DFT results

formula; case; functional; remark; nearest-neighbor distance from the molecule's O to surface Ti [Å]; nearest-neighbor distance from the molecule's Mo to surface F [Å]; largest relative Mo–O bond length change (elongation) in the adsorbed molecule [%]; net Bader charge on the adsorbed molecule [e]
TiN(111) surface with 1 ML of F at the lattice positions of the next N layer; MoO2Cl2 adsorbed, 0.93 nm² cell; r2SCAN+rVV10; includes a rearrangement of the surface; 1.97; 2.10; 20; -0.64